Simulation summary

When Sc3CoAg2 in P4/mmm (+2.25% biaxial strain in the (001) plane, other dimensions held) is calculated with PBEsol, the mean in-plane stress, positive in tension is 4.290 GPa.
When STiZr3 in Pm-3m, No. 221 is calculated with r2SCAN, the volume is 22.2 Å³/atom.
We ran MACE-MPA-0+D3(BJ) (machine-learned potential) on a 2D slab of Br2Cd (+2% in-plane uniaxial strain perpendicular to the shortest lattice vector, other dimensions fixed) and found that its energy relative to the unstrained cell is 1.399 meV/atom and its uniaxial stress, positive in tension is 0.471 N/m.
When gamma-Au9In4 is calculated with BEEF-vdW, the density of states within about 0.4 eV of the Fermi level is 0.261 states/eV per atom.
We ran PET-OMat-S (machine-learned potential) on HfIrSb in P-42m and found that its volume is 21.7 Å³/atom.
We ran PBEsol on Co3Ir3W2 in Pm, No. 6 and found that its calculated band gap is 0.00 eV.
We ran r2SCAN on RuSe6Sr3 in R-3c, No. 167 and found that its energy of formation is -1.22 eV/atom.
When Ca5MgSTe5 in Cm, No. 8 (biaxially strained by +1.5% in the (100) plane) is calculated with HSE12, the calculated smallest direct gap is 3.045 eV.
When MnNbTa in P3m1, No. 156 (lattice parameters set to TiTaNb values) is calculated with MS1, the density of states within about 0.2 eV of the Fermi level is 0.846 states/eV per atom and the mean Fermi velocity is 4.168 10⁵ m/s.
When Se3Ti2 in R-3m, No. 166 (+1% axial strain in the [11-20] direction) is calculated with HSE06, the density of states within about 0.2 eV of the Fermi level is 0.413 states/eV per atom.
We ran r2SCAN on FeTa2Zn in P4/mmm, No. 123 and found that its volume is 15.0 Å³/atom.
We ran rev-vdW-DF2 on InSbSe4 in C2/m (remark: doubtful: it includes the strain energy of another functional's geometry) and found that its energy of formation is -0.20 eV/atom.
Experimentally, CuInTe2 (I-42d) has a Young's modulus of 64 GPa (chalcopyrite, ultrasound). We ran PET-MAD-S 1.6 (machine-learned potential) on chalcopyrite CuInTe2 and found that its shear modulus (Hill average) is 18.71 GPa, its Young's modulus (Hill average) is 49.54 GPa, its elastic constant C11 is 61.02 GPa, its elastic constant C12 is 39.43 GPa, its elastic constant C13 is 40.29 GPa and its elastic constant C33 is 60.70 GPa.
When As2Ta in C2/m, No. 12 (+1.5% shear deformation between [010] and [001]) is calculated with AK13, the reflectance at 589 nm is 47.66 %, the refractive index at 589 nm is 4.703, the extinction coefficient at 589 nm is 1.847, the refractive index at 193 nm is 1.706 and the extinction coefficient at 193 nm is 2.764.
We ran LAK on vacancy-ordered double perovskite Cs2SnCl6 in Fm-3m and found that its mean electron mass is 0.55 m_e.
We ran HSE06+D3 on BrLiO2 in P4_2/ncm, No. 138 (biaxially strained by +2.4% in the (001) plane) and found that its volume is 14.5 Å³/atom.